Calculated properties

Within DFT (LDA), CdCuO2 (P3m1) is found to have an electronic DOS in a window of about ±0.4 eV centered on the Fermi energy of 0.663 states/eV per atom and a maximum spin magnetic moment on a single atom of 0.001 Bohr magnetons.
Within DFT-PBEsol, Ag6ZnSn (Pmm2) is found to have an electronic DOS in a window of about ±0.4 eV centered on the Fermi energy of 0.290 states/eV per atom.